Calculated properties

rev-vdW-DF2 predicts that the (010) surface of Pd8GaTe2 [P-1] (12.0 Å film) has a density of states N(E) averaged over approximately EF ± 0.2 eV of 0.534 states/eV per atom.
r²SCAN+rVV10 predicts that the (100) surface of ZrCoPt2 [I4/mmm] (7.8 Å film) has a density of states N(E) averaged over approximately EF ± 0.2 eV of 0.676 states/eV per atom, a spin polarization near the Fermi level of -23.93 % and a largest single-site spin moment (m_max) of 2.122 Bohr magnetons.